First-principles data

Crystal, Space group, Case, Functional, Remark, Result
ZrSb (zirconium antimonide), "Cmcm, no. 63", -, PET-OMat-S (machine-learned potential), -, volume per atom 24 A^3/atom
Sc₄IrAg₃ intermetallic, "R-3m, no. 166", "neutral Ag vacancy (next to 3 Ag, 3 Ir and 8 Sc), 32-atom cell", PBEsol, -, density of electronic states g(E) within roughly 0.4 eV on either side of the Fermi level 0.808 states/eV per atom
Y₂PtGa₈ intermetallic, "P4/mmm, no. 123", "neutral Ga vacancy (site 3 of 3), 33-atom cell", LDA, -, density of electronic states g(E) within roughly 0.4 eV on either side of the Fermi level 0.345 states/eV per atom
HfAgGe2, P4/nmm, "(101) surface, 10.7 Å film", r²SCAN+rVV10, -, surface energy 1.8 J m⁻²
BiTaO₄ (bismuth tantalum oxide), "P-1, no. 2", "substitutional Rh on the Ta site (site 1 of 2), 1 in 4", PBEsol, "doubtful: the moment doesn't fit the electron count, so bands are partly filled on this k-mesh", total spin magnetic moment of the cell 1.834 Bohr magnetons; largest single-site spin moment (m_max) 0.612 Bohr magnetons
Ba₄Al intermetallic, "I4/m, no. 87", -, optB88-vdW, -, calculated band gap 0.0 eV
LaYO₃ (lanthanum yttrium oxide), "P-6m2, no. 187", "neutral O vacancy, 30-atom cell, from the pure elements", r2SCAN, -, E_form 6.4 eV
Ag₂Al intermetallic, "C2/c, no. 15", "(001) face, 9.2 Å film", r2SCAN, -, surface energy 0.9 J m⁻²
Rb2Ag2SeTe, P-6m2, "neutral Ag-on-Te antisite, 24-atom cell", AM05, doubtful, total spin magnetic moment of the cell 0.331 Bohr magnetons; largest single-site spin moment (m_max) 0.064 Bohr magnetons
V₂Mo₂S₅Se₃, "Pm, no. 6", -, LDA, -, density of electronic states g(E) within roughly 0.4 eV on either side of the Fermi level 0.547 states/eV per atom
FrAsH, C2/m, "(010) surface, 5.7 Å film", HSE06, doubtful: it includes the strain energy of another functional's geometry, surface energy 0.2 J m⁻²
RhCu₅ intermetallic, "R32, no. 155", -, PBEsol, -, bulk modulus B0 185 GPa
Zn7S5Te2, Cm, "neutral Zn vacancy (site 3 of 7), 28-atom cell", r2SCAN, "doubtful: the moment doesn't fit the electron count, so bands are partly filled on this k-mesh", total spin magnetic moment of the cell 1.238 Bohr magnetons; largest single-site spin moment (m_max) 0.312 Bohr magnetons
RhPdGa intermetallic, "I4mm, no. 107", "substitutional Au on the Pd site, 1 in 9", v2-sregTM, -, density of electronic states g(E) within roughly 0.4 eV on either side of the Fermi level 0.624 states/eV per atom
POF, "P2₁, no. 4", -, r²SCAN+D3(BJ), -, cell length a 4.596 Å; lattice parameter b 4.319 Å; lattice constant c 4.894 Å
Co₆PtNi₂Al₃ intermetallic, "P-1, no. 2", "substitutional Fe on the Ni site, 1 in 4", PBEsol, -, density of electronic states g(E) within roughly 0.4 eV on either side of the Fermi level 1.112 states/eV per atom; spin polarization ratio near the Fermi energy -46.60 %; total spin magnetic moment of the cell 17.75 Bohr magnetons; largest single-site spin moment (m_max) 2.541 Bohr magnetons
Ru4RhPt3, P4mm, -, PBEsol, without LO-TO splitting, ω_max(Γ) 249 cm^-1
NbV₃S₈ (niobium vanadium sulfide), "Imm2, no. 44", -, HSE06+D3(BJ), -, largest single-site spin moment (m_max) 1.375 Bohr magnetons
IrPt₄Pd₃ intermetallic, "I4/mmm, no. 139", "(100) face, 9.7 Å film", LDA, doubtful: it includes the strain energy of another functional's geometry, surface energy 2.7 J m⁻²
Ti5Ru4Cu, P4/m, "(101) surface, 11.1 Å film", r²SCAN+SOC, -, work function 3.5 eV
Hf5SSe8Te, Cm, "sheet, 1 layer", vdW-DF2, -, calculated Eg (direct) 1.307 eV
AlGaNb₂O₈ (aluminum gallium niobium oxide), "Cm, no. 8", -, r2SCAN, -, volume per atom 12 A^3/atom
Mg₂VI₆ (magnesium vanadium iodide), "P-31m, no. 162", "neutral F interstitial, 27-atom cell", r²SCAN+D3(BJ), -, total spin magnetic moment of the cell 8 Bohr magnetons; largest single-site spin moment (m_max) 2.545 Bohr magnetons
Li₁₇CoO₁₈ (lithium cobalt oxide), "Cm, no. 8", close pair, r2SCAN, doubtful: two programs disagree under PBEsol, pair binding energy (negative = bound) -3.765 eV
Tl2Pb2Se3, C2/m, "(110) surface, 8.2 Å film", GAM, -, E_vac − E_CBM 3.2 eV
MgCuP, P63mc, "(10-10) surface, 3.4 Å film", PET-OMat-S (machine-learned potential), -, surface energy 1.0 J m⁻²
ReRb₂FCl₅, "I4mm, no. 107", "neutral F vacancy, 36-atom cell, from the pure elements", r²SCAN+rVV10, doubtful: it includes the strain energy of another functional's geometry, E_form 4.7 eV
IrRh₂Pt intermetallic, "P4/mmm, no. 123", "(110) face, 9.6 Å film", r2SCAN, -, mean nearest-neighbour distance 2.633 Å; vertical distance between the film's topmost and bottommost nuclei 7.604 Å; separation of the closest pair of atoms 2.586 Å
Fe₃PtNi₄ intermetallic, "I4/mmm, no. 139", -, PBEsol, -, density of electronic states g(E) within roughly 0.4 eV on either side of the Fermi level 0.846 states/eV per atom; spin polarization ratio near the Fermi energy -54.30 %; largest single-site spin moment (m_max) 2.828 Bohr magnetons
BaSiF₆, "Fm-3m, no. 225", "(110) face, 12.1 Å film", SevenNet-0 (machine-learned potential), -, surface energy 0.5 J m⁻²
Nb₃Mn₂Co₇ intermetallic, "C2/m, no. 12", -, r2SCAN, -, cell length a 8.343 Å; lattice parameter b 4.817 Å; lattice constant c 8.256 Å
PdRh2Se4, I41/amd, "neutral Pd vacancy, 28-atom cell, from the pure elements", OFR2, doubtful: it includes the strain energy of another functional's geometry, E_form 0.9 eV